* gaseous WCl2Br3, name: tribromodichlorotungsten: binary-encounter-Bethe (BEB) theory on G0W0 levels//ωB97X-D3(BJ) (remark: not checked against measurements) Maxwell-averaged electron ionisation rate coefficient ⟨σv⟩ at Te = 2 eV 7.8e-16 m³/s, Maxwell-averaged electron ionisation rate coefficient ⟨σv⟩ at Te = 3 eV 6.3e-15 m³/s, Maxwell-averaged electron ionisation rate coefficient ⟨σv⟩ at Te = 5 eV 4e-14 m³/s, Maxwell-averaged electron ionisation rate coefficient ⟨σv⟩ at Te = 10 eV 1.9e-13 m³/s
* gaseous Cu(hfac), name: (hexafluoroacetylacetonato)copper: binary-encounter-Bethe (BEB) theory on G0W0 levels//ωB97X-D3(BJ) (remark: not checked against measurements) Maxwell-averaged electron ionisation rate coefficient ⟨σv⟩ at Te = 2 eV 2.6e-16 m³/s, Maxwell-averaged electron ionisation rate coefficient ⟨σv⟩ at Te = 3 eV 2.2e-15 m³/s, Maxwell-averaged electron ionisation rate coefficient ⟨σv⟩ at Te = 5 eV 1.7e-14 m³/s, Maxwell-averaged electron ionisation rate coefficient ⟨σv⟩ at Te = 10 eV 1.1e-13 m³/s
* gaseous SiH3OO, name: silylperoxyl radical: binary-encounter-Bethe (BEB) theory on G0W0 levels//ωB97X-D3(BJ) (remark: not checked against measurements) Maxwell-averaged electron ionisation rate coefficient ⟨σv⟩ at Te = 2 eV 8.1e-17 m³/s, Maxwell-averaged electron ionisation rate coefficient ⟨σv⟩ at Te = 3 eV 8.7e-16 m³/s, Maxwell-averaged electron ionisation rate coefficient ⟨σv⟩ at Te = 5 eV 7e-15 m³/s, Maxwell-averaged electron ionisation rate coefficient ⟨σv⟩ at Te = 10 eV 4.3e-14 m³/s
* gaseous AsMe2Ph, name: dimethyl(phenyl)arsine: binary-encounter-Bethe (BEB) theory on Hartree-Fock orbitals with an ωB97M-V threshold (remark: not checked against measurements) Maxwell-averaged electron ionisation rate coefficient ⟨σv⟩ at Te = 2 eV 9.5e-16 m³/s, Maxwell-averaged electron ionisation rate coefficient ⟨σv⟩ at Te = 3 eV 6.3e-15 m³/s
* gaseous SnF3I, name: trifluoroiodotin: binary-encounter-Bethe (BEB) theory on G0W0 levels//ωB97X-D3(BJ) (remark: not checked against measurements) Maxwell-averaged electron ionisation rate coefficient ⟨σv⟩ at Te = 2 eV 1.5e-16 m³/s, Maxwell-averaged electron ionisation rate coefficient ⟨σv⟩ at Te = 3 eV 1.5e-15 m³/s, Maxwell-averaged electron ionisation rate coefficient ⟨σv⟩ at Te = 5 eV 1.2e-14 m³/s, Maxwell-averaged electron ionisation rate coefficient ⟨σv⟩ at Te = 10 eV 6.7e-14 m³/s
* gaseous TiF4(AsH3), name: (arsine)tetrafluorotitanium: binary-encounter-Bethe (BEB) theory on G0W0 levels//ωB97X-D3(BJ) (remark: not checked against measurements) Maxwell-averaged electron ionisation rate coefficient ⟨σv⟩ at Te = 2 eV 9.8e-17 m³/s, Maxwell-averaged electron ionisation rate coefficient ⟨σv⟩ at Te = 3 eV 1.2e-15 m³/s, Maxwell-averaged electron ionisation rate coefficient ⟨σv⟩ at Te = 5 eV 1e-14 m³/s, Maxwell-averaged electron ionisation rate coefficient ⟨σv⟩ at Te = 10 eV 6.7e-14 m³/s
* gaseous GeF(OH)3, name: fluorotrihydroxygermane: binary-encounter-Bethe (BEB) theory on G0W0 levels//ωB97X-D3(BJ) (remark: not checked against measurements) Maxwell-averaged electron ionisation rate coefficient ⟨σv⟩ at Te = 2 eV 5.9e-17 m³/s, Maxwell-averaged electron ionisation rate coefficient ⟨σv⟩ at Te = 3 eV 7.8e-16 m³/s, Maxwell-averaged electron ionisation rate coefficient ⟨σv⟩ at Te = 5 eV 7.2e-15 m³/s, Maxwell-averaged electron ionisation rate coefficient ⟨σv⟩ at Te = 10 eV 4.9e-14 m³/s
* gaseous SiH(NHMe), name: hydrido(methylamido)silicon: binary-encounter-Bethe (BEB) theory on G0W0 levels//ωB97X-D3(BJ) (remark: not checked against measurements) Maxwell-averaged electron ionisation rate coefficient ⟨σv⟩ at Te = 2 eV 5.1e-16 m³/s, Maxwell-averaged electron ionisation rate coefficient ⟨σv⟩ at Te = 3 eV 3.3e-15 m³/s, Maxwell-averaged electron ionisation rate coefficient ⟨σv⟩ at Te = 5 eV 1.8e-14 m³/s, Maxwell-averaged electron ionisation rate coefficient ⟨σv⟩ at Te = 10 eV 7.9e-14 m³/s